Formula, System, Method, Remark, ¹¹⁵In C_Q [MHz]
amorphous InGaZnO4 (cooled at 3 K/ps), "In atom (bonded to 5 O; to 4 O without the defect; 2.59 Å from the defect) at interstitial H (charge -1; as a hydroxyl; nearest metals Ga at 2.4 Å, In at 2.5 Å, Zn at 2.6 Å, In at 2.6 Å and Ga at 3.5 Å)", HSE06 on r2SCAN geometries, "such values missed their lab check, which had only other elements; a learned potential made the glass; metals trap two of the electrons, and in HSE06 such forms are almost never as stable as charge +1; includes a lasting rearrangement of the glass", -288